Computed values

Crystal & Case & Theory & Remark & Result \\
\hline
amorphous Ru37Ta37N26 with one Ta atom replaced by Zn & mean of the per-site values & RPBE on r2SCAN geometries & not checked against measurements; a learned potential made the glass; only 2 sites gave a value & substitutional formation energy referenced to bulk Zn and bulk Ta 1.76 eV \\
Hf incorporated at one Si lattice site in the surface plane of CoSi2(110) with mixed Co–Si termination & - & rev-vdW-DF2 & this method missed its lab check on pure metals & E_sub (Hf replacing Si, solid Hf and Si as references) -0.04 eV; E_segr from a like site at 3.8 Å depth to this site (negative if exothermic) -0.33 eV \\
Rh in place of one Si atom 3.5 Å below the Ni-terminated δ-Ni2Si(100) surface & axes b < a < c & r2SCAN+rVV10 on rescaled rev-vdW-DF2 geometries & the same calculation in rev-vdW-DF2 missed its lab check on pure metals; the clean slab may be magnetic & E_sub (Rh replacing Si, solid Rh and Si as references) 2.75 eV \\
single Sc antisite atom on the Si sublattice, 5.4 Å beneath the Sc-terminated (010) surface of ScSi & lattice parameters c < a < b & rev-vdW-DF2 & this method missed its lab check on pure metals; run without spin, though it may be magnetic & E_sub (Sc replacing Si, solid Sc and Si as references) 3.15 eV \\
Ir in place of one Nb atom 3.3 Å below the Si-terminated NbSi2(10-12) surface & - & r2SCAN+rVV10 on rescaled rev-vdW-DF2 geometries & the same calculation in rev-vdW-DF2 missed its lab check on pure metals & E_sub (Ir replacing Nb, solid Ir and Nb as references) 0.72 eV; E_segr from a like site at 4.1 Å depth to this site (negative if exothermic) -0.36 eV \\
N-terminated ε-TaN(10-11) with one Ta atom 3.3 Å below the surface replaced by Ti & - & r2SCAN+rVV10 on rescaled rev-vdW-DF2 geometries & the same calculation in rev-vdW-DF2 missed its lab check on pure metals & E_sub (Ti replacing Ta, solid Ti and Ta as references) -0.75 eV \\
Ir_Ni in FM Ni(111) (site depth 4.0 Å) & - & r2SCAN+rVV10 on rescaled rev-vdW-DF2 geometries & the same calculation in rev-vdW-DF2 missed its lab check on pure metals & formation energy of substitutional Ir on the Ni site, referenced to solid Ir and ferromagnetic solid Ni 0.07 eV \\
Zr in place of one Co atom 4.0 Å below the ferromagnetic Co(0001) surface & - & RPBE on rescaled rev-vdW-DF2 geometries & the same calculation in rev-vdW-DF2 missed its lab check on pure metals & formation energy of substitutional Zr on the Co site, referenced to solid Zr and ferromagnetic solid Co 0.33 eV \\
Zr in place of one Ru atom in the top plane of the Al/Ru-terminated RuAl(110) surface & - & rev-vdW-DF2 & this method missed its lab check on pure metals & E_sub (Zr replacing Ru, solid Zr and Ru as references) -0.77 eV; E_segr from a like site at 4.2 Å depth to this site (negative if exothermic) -1.09 eV \\
Zr in place of one Si atom in the top plane of the Si-terminated PtSi(011) surface & axes b < a < c & r2SCAN+rVV10 on rescaled rev-vdW-DF2 geometries & the same calculation in rev-vdW-DF2 missed its lab check on pure metals & E_sub (Zr replacing Si, solid Zr and Si as references) -0.01 eV; E_segr from a like site at 5.1 Å depth to this site (negative if exothermic) -0.29 eV \\
Ge_Ti in Ti5Si3(0001) (Si/Ti-terminated, site depth 3.8 Å) & - & BEEF-vdW on rescaled rev-vdW-DF2 geometries & the same calculation in rev-vdW-DF2 missed its lab check on pure metals & E_sub (Ge replacing Ti, solid Ge and Ti as references) 2.09 eV \\
Pd on Zr's site in amorphous Ru50Zr50 & mean over sites & RPBE on r2SCAN geometries & not checked against measurements; a learned potential made the glass; only 1 site gave a value & substitutional formation energy referenced to bulk Pd and bulk Zr 0.96 eV \\
one Ta-for-Si substitution 5.6 Å deep in ZrSi2(021) with Si termination & unit-cell axes c < a < b, Ta not retained on the lattice site & RPBE on rescaled rev-vdW-DF2 geometries & the same calculation in rev-vdW-DF2 missed its lab check on pure metals & E_sub (Ta replacing Si, solid Ta and Si as references) 1.85 eV \\
Ge on Zr's site in amorphous Zr41Si11N48 & mean over sites & RPBE on r2SCAN geometries & not checked against measurements; a learned potential made the glass & substitutional formation energy referenced to bulk Ge and bulk Zr 4.03 eV \\
one Ni-for-Al substitution 5.7 Å deep in NiAl(100) with Al termination & - & BEEF-vdW on rescaled rev-vdW-DF2 geometries & the same calculation in rev-vdW-DF2 missed its lab check on pure metals; the clean slab may be magnetic & substitutional incorporation energy of Ni from its ferromagnetic elemental solid, with the displaced Al placed in solid Al 1.07 eV \\
substitutional Nb on the Si site 2.3 Å below the Mo/Si-terminated (110) surface of tetragonal MoSi2 & - & r2SCAN+rVV10 on rescaled rev-vdW-DF2 geometries & the same calculation in rev-vdW-DF2 missed its lab check on pure metals & E_sub (Nb replacing Si, solid Nb and Si as references) 1.93 eV; E_segr from a like site at 4.5 Å depth to this site (negative if exothermic) -0.47 eV \\